Task: estimate the r²SCAN result for intermetallic TaNb₆In (space group No. 166).
Answer: calculated density 9.64 g/cm^3, energy above the convex hull of competing phases 62 meV/atom, E_coh 6.12 eV/atom and N(EF) 1.07 per eV per atom

Task: estimate the r²SCAN result for Cs12FeIr3F28 (space group Immm).
Answer: calculated density 5.05 g/cm^3, energy above the convex hull of competing phases -4 meV/atom, E_coh 3.92 eV/atom and N(EF) 0.40 per eV per atom

Task: estimate the r²SCAN+rVV10 result for Li₂PdBr₄ (lithium palladium bromide) (space group No. 12).
Answer: calculated density 4.51 g/cm^3, energy above the convex hull of competing phases 30 meV/atom and E_coh 3.08 eV/atom

In experiments on BaCu2SnSe4 (Ama2), the density is 5.501 g/cm³ (orthorhombic, X-ray density).
Q: What does r²SCAN give for BaCu2SnSe4 (space group Ama2)?
A: The calculated density is 5.43 g/cm^3, the energy above the convex hull of competing phases is -2 meV/atom and the E_coh is 3.77 eV/atom.

Task: estimate the r²SCAN result for B2 RhGa.
Answer: calculated density 10.57 g/cm^3, energy above the convex hull of competing phases -58 meV/atom, E_coh 4.85 eV/atom and N(EF) 0.30 per eV per atom

Q: What does r²SCAN give for RbSc₃Te₄ (rubidium scandium telluride) (space group No. 194)?
A: The calculated density is 5.12 g/cm^3, the energy above the convex hull of competing phases is 38 meV/atom, the E_coh is 4.11 eV/atom and the N(EF) is 0.55 per eV per atom.

Task: estimate the r²SCAN result for Cu2MgGeTe4 (space group I-42m).
Answer: calculated density 5.36 g/cm^3, energy above the convex hull of competing phases 28 meV/atom and E_coh 3.14 eV/atom

Q: What does r²SCAN+U give for Ca₂TaMoO₆ (calcium tantalum molybdenum oxide) (space group No. 14)?
A: The calculated density is 6.14 g/cm^3 and the energy above the convex hull of competing phases is -35 meV/atom.